DFT results

Q: What does r2SCAN on HSE06 geometries give for Cu substituting for Ge (Cu_Ge) in rutile germanium dioxide [P4₂/mnm, tetragonal] (charge -1, spin 1, about D2h symmetry, nucleus: O with 3 Ge at 1.87 to 1.91 Å, 4.43 Å from the atom with the most spin, mean of 8 alike)?
A: The ¹⁷O quadrupole coupling constant is 7.95 MHz and the spin-up minus spin-down electron count in the atom's Voronoi cell is 0.008 electrons.

Q: What does r2SCAN on HSE06 geometries give for C substituting for O (C_O) in monoclinic ordered Hf₀.₅Zr₀.₅O₂ [Pc, monoclinic] (polar orthorhombic phase, Hf and Zr in alternate (001) planes, charge +1, spin 1/2, on the O site with 2 Hf and 2 Zr at a mean 2.19 Å, about C1 symmetry, nucleus: O with 1 C at 1.43 Å, 2 Zr at 2.14 to 2.17 Å and 2 Hf at 2.72 to 2.75 Å, 1.43 Å from the atom with the most spin) (remark: this charge is never the stable one)?
A: The ¹⁷O quadrupole coupling constant is -7.78 MHz and the spin-up minus spin-down electron count in the atom's Voronoi cell is 0.107 electrons.